r2SCAN+rVV10 predicts that Ba4In2Se2S5 (P4/mbm) has a ⟨q_Bader⟩(Ba) of 1.48 e, a ⟨q_Bader⟩(In) of 1.20 e, a ⟨q_Bader⟩(Se) of -0.99 e and a ⟨q_Bader⟩(S) of -1.27 e. DFT-r2SCAN predicts that GaCoZr3 (C2/m, No. 12) has a principal EFG component V_zz at the Co site of 3.43 ×10²¹ V/m², a (V_xx − V_yy)/V_zz at the Co site of 0.18, a magnitude of the Co quadrupole coupling constant of 34.9 MHz, a highest zero-field quadrupole resonance frequency of the Co nuclei of 7.44 MHz, a principal EFG component V_zz at the Ga site of -1.13 ×10²¹ V/m² and a (V_xx − V_yy)/V_zz at the Ga site of 0.95. r2SCAN+U predicts that ULiRbCl5 (C2/c, No. 15) has a magnitude of the U spin magnetic moment with spin-orbit coupling of 2.61 μB and a net spin magnetic moment including spin–orbit interaction of 2.90 μB per formula unit. DFT-r2SCAN gives Zn2CuZr2 (C2/m, No. 12) a n(Zr 4d) per atom summed over filled states of 3.4, an occupied Zr 4d band centre relative to E_F of -1.54 eV, a n(Cu 3d) per atom summed over filled states of 9.7, an occupied Cu 3d band centre relative to E_F of -3.23 eV, a n(Zn 3d) per atom summed over filled states of 9.9 and an occupied Zn 3d band centre relative to E_F of -7.23 eV. r2SCAN + spin-orbit coupling gives LiMnO4·3H2O (P6_3mc, No. 186) a valence-band spin splitting of 0.00 meV and a conduction-band spin splitting of 0.00 meV. DFT-r2SCAN gives ZnMg2Sc2 (Cmmm, No. 65) a magnetization M of 0.00 μ_B/atom. r2SCAN+rVV10 shifted to the HSE06 gap gives C16H16NOP (P2_1, No. 4) an index of refraction for c-polarized light (589 nm) of 1.79, a refractive index at 589 nm for light polarized along b of 1.84 and an index of refraction for 589 nm light polarized perpendicular to the bc-plane of 2.02. r2SCAN+rVV10 shifted to the HSE06 gap gives Rb3Pm2SmS6 (C2/m) a refractive index along c* at a wavelength of 589 nm of 2.18, a refractive index for 589 nm light polarised parallel to the a-axis of 2.31 and a refractive index at 589 nm for light polarized along b of 2.31.